- rhombohedral Cd3V4LiO12 in R-3: DFT-r2SCAN total magnetic moment per atom 0.15 μB per atom
- Rb2AuMnCl6 in P-3m1: DFT-r2SCAN total magnetic moment per atom 0.40 μB per atom
- monoclinic CrTiHf2N4 in P2/m: DFT-PBEsol total magnetic moment per atom 0.13 μB per atom
- monoclinic Gd3K2CsF12 in Cm: PBE+U total magnetic moment per atom 1.17 μB per atom
- tetragonal VBaSb2 in I4/mmm: DFT-PBEsol total magnetic moment per atom 0.00 μB per atom
- monoclinic Co2Pd3CrO6 in C2/m: DFT-PBEsol total magnetic moment per atom 0.25 μB per atom
- tetragonal AlV2O4 in I4_1/amd: DFT-PBE total magnetic moment per atom 0.00 μB per atom
- orthorhombic Al2Co3GeO8 in Imm2: DFT-HSE06 total magnetic moment per atom 0.21 μB per atom
- monoclinic VNaRb2O4 in P2_1/m: DFT-r2SCAN total magnetic moment per atom 0.00 μB per atom
- spinel GeFe2O4, ↑↓↑↓ spin stacking of (001) planes: PBE+U total magnetic moment per atom 0.00 μB per atom
- rhombohedral CuCo6 in R-3m: r2SCAN+rVV10 total magnetic moment per atom 1.54 μB per atom
- tetragonal FeSr2O3F in P4/nmm, +0.5% biaxial strain parallel to (001): DFT-PBE total magnetic moment per atom 0.62 μB per atom
- tetragonal Ga2FeTe4 in P-42m, +2% biaxial strain parallel to (001): SCAN total magnetic moment per atom 0.00 μB per atom
- orthorhombic Ni2CaO3 in Immm: PBE+U total magnetic moment per atom 0.00 μB per atom
- tetragonal TiRuSr2O6 in P4/mmm: DFT-PBEsol (remark: doubtful) total magnetic moment per atom 0.06 μB per atom
- tetragonal NiPtFeMn in P4mm: DFT-PBEsol total magnetic moment per atom 1.81 μB per atom
- monoclinic MoMnSr2O6 in P2_1/c: PBE+U total magnetic moment per atom 0.00 μB per atom
- Heusler VMn2Al in Fm-3m: DFT (LDA) total magnetic moment per atom 0.46 μB per atom; vs experiment: saturation moment per atom = 0.5 μB (L2_1 Heusler)
- Cs3CrO3 in P213: DFT-r2SCAN total magnetic moment per atom 0.43 μB per atom
- Ba3Fe4Ge16 in I4/mmm: DFT-PBE total magnetic moment per atom 0.07 μB per atom
- full-Heusler GaMnCo2: DFT-r2SCAN total magnetic moment per atom 1.10 μB per atom; vs experiment: saturation moment per atom = 1.01 μB (L21, spontaneous magnetisation at 4.2 or 5 K)
- cubic RuHfSn2O6 in Fm-3m: DFT-PBEsol (remark: doubtful: the run may have ended in a false, metastable or unconverged electronic or spin state) total magnetic moment per atom 0.00 μB per atom
- orthorhombic VLa4LiO8 in Cmmm: DFT-r2SCAN total magnetic moment per atom 0.00 μB per atom
- trigonal ErKH2 in P-3m1: PW91 total magnetic moment per atom 0.75 μB per atom